DFT results

- (01$\bar{1}$1)-oriented TiCrAs$_{2}$ surface in P$\bar{3}$m1, terminated by Cr over 2 As: DFT (r2SCAN) γ$_{surf}$ 1.2 J/m2
- (10$\bar{1}$)-oriented Ca$_{2}$AlSbO$_{6}$ surface in P2$_{1}$/c, terminated by 2 O over O: DFT (r2SCAN) occupied surface-state energy relative to the VBM 0.76 eV, energy separation of unfilled surface states below the conduction-band bottom 1.21 eV, azimuthally averaged tensile surface stress 2.2 N/m
- BP$_{0.892}$As$_{0.108}$ in F$\bar{4}$3m, substitutionally disordered alloy: DFT (r2SCAN) average B–P nearest-neighbor distance 1.97 Å, average B–As nearest-neighbor distance 2.04 Å
- PbZrO3 in Pbam, Bi on Pb's site, site 4h at 0.19 0.12 0.5, in the growth that favours it most: r2SCAN with HSE06 band edges formation energy ΔE$_{f}$ with the Fermi level at the center of the bandgap -0.03 eV
- Mg$_{4}$CdS$_{5}$ in P3m1: DFT (r2SCAN) computed smallest direct band-gap energy E$_{g}$,dir 2.70 eV
- Pb$_{4}$O(BO$_{3}$)(PO$_{4}$) in P2$_{1}$/c, O vacancy (VO), lattice site 4e (0.21, 0.72, 0.16), growth environment where the defect forms most readily: r2SCAN with HSE06 band edges (remark: further charges may be stable) formation energy ΔE$_{f}$ with the Fermi level at the center of the bandgap 0.64 eV
- B$_{4}$C in Cm, As-on-C substitution (AsC), 2a (0.2, 0, 0.99): DD-RSH-CAM (+/−) defect level above the top of the valence band 3.30 eV, (+/−) defect level below the bottom of the conduction band 0.72 eV
- (001)-oriented LuPd$_{2}$Si$_{2}$ surface in I4/mmm, terminated by Lu over Si: DFT (r2SCAN) work function φ 3.1 eV
- spinel MgFe$_{2}$O$_{4}$: r2SCAN+U energy above the ground-state hull 44 meV/atom, mass per unit volume 4.38 g cm⁻³; vs measured: density 4.52 g/cm³ (spinel, given as specific gravity)
- (10$\bar{1}$)-oriented Y$_{2}$PdGa surface in P2$_{1}$/m, terminated by Y over Y and Ga: DFT (r2SCAN) γ$_{surf}$ 0.9 J/m2
- CsSbF4 in Pbam, F vacancy, site 4g at 0.11 0.72 0, in the growth that favours it most: r2SCAN with HSE06 band edges E$_{form}$ at the VBM (q = +1) -2.28 eV, E$_{form}$ at the VBM (q = 0) 1.53 eV, E$_{form}$ at the VBM (q = -1) 5.57 eV
- C$_{20}$H$_{10}$F$_{2}$N$_{2}$O$_{2}$ in P$\bar{1}$, H vacancy (VH), Wyckoff site 2i, x = 0.11, y = 0.28, z = 0.38: hybrid DFT (HSE06) (remark: further charges may be stable) (0/−) defect level above the top of the valence band 2.91 eV, (0/−) defect level below the bottom of the conduction band 0.84 eV
- Cu$_{2}$Cd$_{0.5}$Zn$_{0.5}$GeS$_{4}$ in Pmn2$_{1}$, substitutionally disordered alloy: hybrid DFT (HSE06) computed energy gap 1.7 eV
- (101)-oriented tetragonal SrTiO$_{3}$ surface, terminated by a half-occupied layer of SrO$_{3}$ over Ti, SrO$_{3}$ and Ti: DFT (r2SCAN) outward relaxation of surface Sr atoms relative to the slab center 0.07 Å
- (010)-oriented Fe$_{2}$Ni surface in Cmcm, terminated by FeNi over 2 Fe: DFT (r2SCAN) γ$_{surf}$ 2.4 J/m2
- ilmenite-type MgGeO$_{3}$ in R$\bar{3}$: r2SCAN with HSE06 band edges p-type pinning energy E$_{pin}$(p) − E$_{VBM}$ 2.01 eV, depth of the n-type pinning level below E$_{C}$ 1.15 eV
- (001)-oriented BaAg$_{2}$SnSe$_{4}$ surface in I222, terminated by AgSe$_{2}$ over BaSn: r2SCAN+rVV10 γ$_{surf}$ 0.4 J/m2
- monoclinic HfO2 in P21/c, La on Hf's site next to interstitial Cu: hybrid DFT (HSE06) metastable (0/−) defect level above the top of the valence band 5.19 eV, metastable (0/−) defect level below the bottom of the conduction band 0.50 eV, metastable (−/2−) defect level above the top of the valence band 4.80 eV, metastable (−/2−) defect level below the bottom of the conduction band 0.88 eV
- erbium pyrogermanate (Er$_{2}$Ge$_{2}$O$_{7}$), Er interstitial (Er$_\text{i}$): hybrid DFT (HSE06) (remark: 4f levels left out) (3+/+) defect level above the top of the valence band 3.55 eV, (3+/+) defect level below the bottom of the conduction band 2.23 eV
- Ca2Ir3Al9 in Cmcm, (100) surface, ending in CaIrAl2 over Al: DFT (r2SCAN) work function φ 3.8 eV
- (001)-oriented SrNi$_{2}$Si surface in Pmmn, terminated by Sr over Ni$_{2}$Si: DFT (r2SCAN) azimuthally averaged tensile surface stress 1.3 N/m
- (0001)-oriented trigonal Mg$_{3}$Bi$_{2}$ surface, terminated by Mg over Bi: r2SCAN+rVV10 outward relaxation of surface Mg atoms relative to the slab center -0.23 Å
- (101)-oriented BaZnPF surface in P4/nmm, terminated by P over ZnF: DFT (r2SCAN) outward relaxation of surface P atoms relative to the slab center -0.13 Å
- olivine-type Mg$_{2}$SiS$_{4}$, Ni-on-Mg substitution (NiMg), 4a (0, 0, 0): r2SCAN with HSE06 band edges number of unpaired electrons (q = +2) 0.00, number of unpaired electrons (q = +1) 1, number of unpaired electrons (q = 0) 2, number of unpaired electrons (q = -1) 1, number of unpaired electrons (q = -2) 0.00